According to LDA, P at the O position (P_O) in spinel nickel germanate (1 in 32) has a calculated energy gap between occupied and unoccupied states of 0.000 eV.